Computed values

RPBE//r²SCAN+rVV10 gives the reaction O-H* + O-MoO2Cl* → (O)2MoO2* + HCl (later ligand exchange; following O-H* + MoO2Cl2 → O-MoO2Cl* + HCl; the grafted Mo is bonded to one O and one OH of the surface) on OH-terminated amorphous InGaZnO4 (6.9 OH/nm²) (surface cell area 1.16 nm²) (remark: not checked against measurements; one patch of a glass that a learned potential made) a ΔE_rxn (separated products) of 0.19 eV, a ΔEr to the adsorbed product state, prior to desorption of 0.23 eV and an E_des (product) of -0.04 eV.